Simulation summary

RPBE//r2SCAN+rVV10 run on otherwise H-terminated Ge(110), reaction GeH4(g) → GeH3* + H* (dissociative adsorption) at two bonded surface atoms (bare Ge and bare Ge), 1.36 nm² surface cell (remark: r2SCAN+rVV10 missed its lab check on barriers) finished: Ea from the adsorbed state = 0.87 eV, ETS − E(separated reactants) = 1.04 eV, ΔE‡_rev = 1.94 eV, overall energy barrier (largest rise from any state to a later one) = 1.04 eV
optB88-vdW//r2SCAN+rVV10 run on Cu(111) (clean surface), reaction SiMe2(nOct)(NMe2) → SiMe2(nOct)* + NMe2* (SiMe2(nOct)(NMe2) = (dimethylamino)dimethyl(octyl)silane), 1.48 nm² supercell (remark: not checked against measurements) finished: final-state energy with products adsorbed, relative to reactants at infinite separation = -0.86 eV
PBEsol run on hexagonal Hf (hafnium) (P63/mmc, No. 194) finished: crystal binding energy relative to isolated atoms = 7.06 eV per atom [experimental value: Hf (hexagonal, P63/mmc): cohesive energy 6.44 eV per atom]
RPBE//r2SCAN+rVV10 run on 4H-SiC(0001), with one H on each top Si atom, after adsorbing 3.1 HCl per nm², reaction HCl(g) → HCl(surface, split or whole), 0.98 nm² surface cell (remark: r2SCAN+rVV10 missed its lab check on metals; a rebuilt layer, which a real surface needn't reach; on the hexagonally stacked one of this polytype's two terraces) finished: mean reaction energy between zero coverage and this coverage = -0.11 eV, mean differential reaction energy over the coverage step from 2.0 per nm² to this coverage = -0.09 eV
r2SCAN+rVV10 run on an antiparallel bilayer of GaSe-type AlTe on InSe with its upper layer shifted 5/12 of the cell's long diagonal from AbbA AccA stacking, sites lettered from the bottom, anions in capitals, strained to a common lattice, AbbA BaaB is at 1/3 (remark: not checked against measurements) finished: energy relative to AbbA BaaB stacking = 9.33 meV per unit cell, vertical distance between the nearest atomic planes of adjacent layers = 3.445 angstrom, potential step (top vacuum minus bottom vacuum) = 104.2 mV
RPBE ΔSCF on r2SCAN+rVV10 geometries run on bare Rh(111), Ta atom (bonded to 5 F, and to Rh of the surface) of intact adsorbed TaF5, coverage 1.01 per nm² (remark: its lab check passed, but had no case like this; its calibration, in a metal, may not carry over; less sure for a transition metal in a compound) finished: EB(Ta 4f7/2) (EF = 0, calibrated to one experimental line) = 25.74 eV
r2SCAN run on amorphous oxide with a metal composition of In:Ga:Zn = 2:1:2, Zn atom (bonded to 4 O; 3.19 Å from the defect) at an O vacancy holding one H (charge +1; as H on metal; the missing O was bonded to 1 In and 2 Ga; nearest metals Ga at 2.1 Å, Ga at 2.4 Å, In at 2.7 Å, Zn at 3.2 Å and Zn at 3.2 Å) (remark: not checked against measurements; a learned potential made the glass; without the cell's charged background, about 0.2 eV higher per unit of positive charge; with the core hole its sign may differ) finished: ΔEB(Zn 1s, initial state) with respect to the pristine-film Zn average = -0.25 eV, initial-state Zn 1s core-level shift (CLS) from the same atom's binding energy in the pristine structure = -0.14 eV
transition-state theory on optB88-vdW//r2SCAN+rVV10 run on W(110) (clean surface), reaction Hf(MeCp)2Me(OMe) → Hf(MeCp)2(OMe)* + Me* (Hf(MeCp)2Me(OMe) = methoxo(methyl)bis(methylcyclopentadienyl)hafnium) at a full inhibitor layer of pyridine (bound by pyridine → C5H4N* + ½ H2; 4.7 per nm²), 1.48 nm² surface unit cell, gas-phase pressure of 10 Pa (remark: not checked against measurements; from a constrained structure, not a true saddle; the final products' energy is unknown; with estimated vibrations) finished: base-10 logarithm of the per-site net rate in s⁻¹ at 150 °C, assuming no competing reactions = -51.6, base-10 logarithm of the per-site net rate in s⁻¹ at 250 °C, assuming no competing reactions = -42.8, base-10 logarithm of the per-site net rate in s⁻¹ at 350 °C, assuming no competing reactions = -36.7
HSE06 ΔSCF on r2SCAN+rVV10 geometries run on clean α-Al2O3(0001) surface, C atom (bonded to 3 H and C; C-C 1.48 Å) of intact adsorbed acetone, at a coverage of 0.73/nm² (remark: not checked against measurements) finished: core-level C 1s binding-energy shift (relative to C bonded to 3 H and C in gaseous acetone) = -0.19 eV
transition-state theory on r2SCAN+rVV10 run on clean TiN(100) surface, reaction EtOH → OEt* + H* (by O-H scission, with the H going to the surface's N; EtOH = ethanol), 1.16 nm² surface unit cell, gas-phase pressure of 10 Pa (remark: this method missed its lab check on sticking probabilities) finished: Arrhenius parameter Ea for the rate constant from the adsorbed state at 250 °C = 0.20 eV, log10 of the prefactor of the reaction from the adsorbed state in s⁻¹ at 250 °C = 12.6, log10 of the rate constant from the adsorbed state in s⁻¹ at 250 °C = 10.6, decadic logarithm of the reverse reaction rate constant, k in s⁻¹, at 250 °C = 10.6, log10 of the site-normalised forward rate (s⁻¹) at 250 °C, reverse step neglected = 4.5
r2SCAN+rVV10 run on H-covered Si(001)-(2×1) with unrebonded SB step edges, apart from the reacting sites, reaction AsH2* + H* → AsH* + H2(g) (elimination from an adsorbed fragment; the group's H leaves with the other site's H, and its As atom bonds to that site) at two neighbouring atoms of a step's edge (Si-AsH2 and Si-H), 4.73 nm² surface cell finished: ΔZPE‡ from the initial state of the path = -0.10 eV, ZPE correction to the reaction energy, with separated products as the final state = -0.13 eV
ωB97M(2)//PBE0-D3(BJ) run on gas-phase reaction TiEtCl3 → TiHCl3 + C2H4 (remark: not checked against measurements; the saddle lies below the separated products) finished: ΔH^‡(298 K), single step = 140.2 kJ mol⁻¹
r2SCAN+rVV10 run on an adatom of Br on free-standing monolayer h-BN (remark: not checked against measurements) finished: binding energy of the free neutral atom to the sheet (positive if bound) = 0.53 eV
PW6B95-D3(BJ)//ωB97X-D3(BJ) run on gas-phase ligand exchange Ru(MeCp)2 + AlH3 → RuH(MeCp) + AlH2(MeCp) (remark: not checked against measurements) finished: ΔHr(T = 298 K) = 268.4 kJ mol⁻¹
ωB97X-D3(BJ) run on gaseous ZnH⁻, singlet, anion of: zinc monohydride finished: zero-point energy = 0.061 eV, harmonic vibrational wavenumber = 986 cm^-1
r2SCAN + SOC + Boltzmann transport with a constant mean free path run on hexagonal La3TiBi5 (P63/mcm, No. 193), r2SCAN-optimized geometry (remark: not checked against measurements; without dispersion, so weakly bound layers or chains may lie too far apart) finished: transverse ordinary magnetoresistance Δρ/ρ0 (three-axis mean, B × mean free path = 100 T·nm) = 1.9 %, transverse ordinary magnetoresistance Δρ/ρ0 (three-axis mean, B × mean free path = 1000 T·nm) = 42 %, longitudinal orbital MR (three-axis average, field × mean free path = 100 T nm) = 1.2 %, longitudinal orbital MR (three-axis average, field × mean free path = 1000 T nm) = 19 %